First-principles data

- SnVO4 (space group Cmmm): r2SCAN+U density-of-states mass of conduction electrons 6.2 mₑ, electron effective density of states (Nc) at room temperature 3.9e+20 cm⁻³, spacing of the two lowest conduction bands in the spin channel of the CBM 0.50 eV, energy distance to the bottom of the conduction band of opposite spin 0.82 eV, hole effective mass 2.3 mₑ, hole DOS mass m_dh 3.0 mₑ
- PuIClF (space group R3m, rhombohedral): r2SCAN+rVV10 density-of-states mass of conduction electrons 17 mₑ, electron effective density of states (Nc) at room temperature 1.8e+21 cm⁻³, spacing of the two lowest conduction bands in the spin channel of the CBM 0.06 eV, energy distance to the bottom of the conduction band of opposite spin 1.59 eV, hole effective mass 19 mₑ, hole DOS mass m_dh 10 mₑ
- C₁₇H₁₇NO (space group P2₁, monoclinic): r2SCAN+rVV10 density-of-states mass of conduction electrons 5.9 mₑ, electron effective density of states (Nc) at room temperature 3.6e+20 cm⁻³, energy separation to the next conduction band 0.02 eV, hole effective mass 8.9 mₑ, hole DOS mass m_dh 9.2 mₑ, effective valence band density of states (300 K) 7e+20 cm⁻³
- N₂H₈MoF₆ (space group P3̄m1, trigonal): r2SCAN+U+rVV10 density-of-states mass of conduction electrons 5.6 mₑ, electron effective density of states (Nc) at room temperature 3.3e+20 cm⁻³, spacing of the two lowest conduction bands in the spin channel of the CBM 3.19 eV, energy distance to the bottom of the conduction band of opposite spin 1.06 eV, hole effective mass 13 mₑ, hole DOS mass m_dh 10 mₑ